Within r2SCAN+rVV10, CuAsO2 (P-1, No. 2) is found to have a 3d orbital population per Cu atom (occupied states) of 9.6, a normalized first moment of the occupied Cu 3d projected density of states about the VBM of -1.77 eV, a 4s orbital population per As atom (occupied states) of 1.4, a normalized first moment of the occupied As 4s projected density of states about the VBM of -9.09 eV, a 4p orbital population per As atom (occupied states) of 1.7 and a normalized first moment of the occupied As 4p projected density of states about the VBM of -5.73 eV.
Within r2SCAN, Sc3Rh5 (Cmmm, No. 65) is found to have an average Bader volume per Sc atom of 9.7 Å^3 and an average Bader volume per Rh atom of 19.2 Å^3.
PdCuAu14 (P4/mmm, No. 123) was studied in r2SCAN, where its DOS at the Fermi level equals 0.28 per eV per atom.
Within r2SCAN+U, MnCrSnO6 (P42nm, No. 102) is found to have a Mn spin moment magnitude (with SOC) of 2.61 Bohr magnetons and a Cr spin moment magnitude (with SOC) of 1.75 Bohr magnetons.